Simulation summary

| Compound | Symmetry | System | Theory | Remark | Result | observed |
|---|---|---|---|---|---|---|
| chromium manganese silicide Cr5MnSi2 | P-4m2, tetragonal | neutral antisite Si on the Cr sublattice (Si_{Cr}) (site 2 of 2), 32-site supercell | WC | - | density of states N(E) averaged over approximately E_F ± 0.4 eV 0.782 states/eV per atom | - |
| SnSi5C6 | R3 | P substituting for C (site 2 of 4), 1 in 24 | PET-MAD-S 1.6 (machine-learned potential) | - | substitutional energy 0.60 eV | - |
| PdNi2Zn3 | - | (110) film, about 8 Å thick, with Mn for the outermost Ni | LDA | - | spin polarization around the Fermi energy -23.05 %; maximum local spin moment 3.423 Bohr magnetons | - |
| Mg-Pd-Cu compound MgPd2Cu | - | (110)-cut slab, approximately 11 Å thick, with Mn on the outermost Cu sites | vdW-DF | doubtful | spin polarization around the Fermi energy -17.55 % | - |
| W-Ta-Mo-Al compound W3TaMo2Al2 | Pmm2, orthorhombic | - | PET-OMAD-S (machine-learned potential) | - | mean atomic volume 15.4 Å³ per atom | - |
| Hf2TaAlC3 | R3m | neutral Hf vacancy (site 2 of 2), 28-atom cell | r²SCAN | - | average outward displacement of the defect's nearest neighbors 0.099 angstrom; maximum displacement of a host atom from its unrelaxed position 0.121 angstrom | - |
| barium thioaluminate (BaAl2S4) | P4/nbm, tetragonal | - | LDA | - | calculated direct gap E_g,dir 3.626 eV | BaAl2S4 (cubic, Pa-3): band gap = 4.1 eV |
| ordered GaTe0.5Se0.5 | C2/m, monoclinic | 2D sheet, 1L | HSE06+D3(BJ) | - | CBM depth below vacuum 3.67 eV | - |
| Ti-Cu compound TiCu2 | Cmcm, orthorhombic | (100)-oriented surface, 3.9 Å thick film | r²SCAN | - | workfunction 4.71 eV | - |
| sodium scandium bismuth oxide NaScBi2O6 | R3, rhombohedral | Te atom occupying a Bi lattice site (Te_{Bi}) (site 1 of 2), on 1 of 8 sublattice sites | PET-OMat-S (machine-learned potential) | - | substitutional energy -0.98 eV | - |
| zirconium palladium arsenide ZrPdAs | P31m, trigonal | Hf atom occupying a Zr lattice site (Hf_{Zr}), on 1 of 9 sublattice sites | r2SCAN-L | - | density of states N(E) averaged over approximately E_F ± 0.4 eV 0.607 states/eV per atom | - |
| scandium tin oxide ScSnO2 | R-3m, rhombohedral | - | HSE | - | calculated VBM–CBM gap 0.00 eV | - |